compound, system, method, remark, "mean reaction energy, ΔE_rxn, per molecule [eV]", reaction energy of putting back the most weakly held molecule [eV]
clean (110) facet of Cu, "full inhibitor layer of (dimethylamino)trimethylsilane (bound by SiMe3(NMe2) → SiC5H14N* + ½ H2), 1.08 nm² cell, 1.9 molecules per nm²", rev-vdW-DF2//r²SCAN+rVV10, r2SCAN+rVV10 missed its lab check on layers' densities and losses, -0.50, -0.44
"amorphous Si2N2O with 1.7 NH2, 3.4 OH and 3.4 NH per nm²", "full inhibitor layer of butanethiol (bound by BuSH + NH2* → C4H9S* + NH3), 1.18 nm² cell, 1.7 molecules per nm²", optB88-vdW//r²SCAN+rVV10, r2SCAN+rVV10 missed its lab check on layers' densities and losses; another form might fill its gaps; one patch of a glass that a learned potential made; the slab has a lower form; this layer may not form, -0.38, -0.35
Cu2O(100) with 5.6 bridging OH/nm² (model of native copper oxide), "full inhibitor layer of acetic acid (bound by AcOH + OH* → C2H3O2* + H2O), 1.43 nm² cell, 5.6 molecules per nm²", r²SCAN+rVV10, this method missed its lab check on layers' densities and losses, -0.23, -0.09
clean TiSi2(001) with the C54 structure, "full inhibitor layer of 3-hexyne (bound by hexyne → C6H9* + H*), 1.57 nm² cell, 2.6 molecules per nm²", rev-vdW-DF2//r²SCAN+rVV10, r2SCAN+rVV10 missed its lab check on layers' densities and losses; the slab has a lower form, -2.25, -2.41